DFT results

compound; symmetry; system; functional; remark; result
HfWN2; P-6m2; neutral W-on-Hf antisite, 36-atom cell, from the pure elements; PET-OMat-S (machine-learned potential); -; E_form 2.45 eV
Al2In2AsSb3; Cmm2, no. 35; -; HSE06; -; theoretical electronic band gap 0.86 eV
Cu3TaSeS3; R3m, no. 160; -; PET-OMat-S (machine-learned potential); -; "transverse wave speed c_T in a polycrystalline solid 2.117 km/s; elastic Debye temperature θ_D 250.9 K"
TiTaNbC3; P3m1; (11-20) surface, 7.7 Å film; LDA; -; average DOS within approximately ±0.2 eV of the Fermi level 0.375 states/eV per atom
PbGe2C; P-6m2; (11-20) surface, 5.9 Å film; PBE; -; surface energy γ 0.44 J m-2
Sb2Te3; R-3m; sheet, 2 layers; PET-MAD-S 1.6+D3(BJ) (machine-learned potential); -; energy of cleavage 0.37 J m-2
beta-Si3N4; -; neutral silicon-site vacancy, 28-atom cell, N-rich; r2SCAN+D4; doubtful: it includes the strain energy of another functional's geometry; E_form 9.14 eV
TaWS4; Cm, no. 8; atomically thin sheet, 1 layer; LDA; -; E_vac − E_F 5.96 eV